Calculated properties

Q: What does DFT-r2SCAN give for a Ga atom (bonded to 5 O at 1.87 to 2.08 Å) in amorphous In-Ga-Zn oxide (In:Ga:Zn = 1:4:1) (defect-free, quenched sample 4) (remark: such values missed their lab check; a learned potential made the glass)?
A: The ⁷¹Ga NMR quadrupolar coupling parameter C_Q is -17.9 MHz and the quadrupolar asymmetry parameter ηQ is 0.31.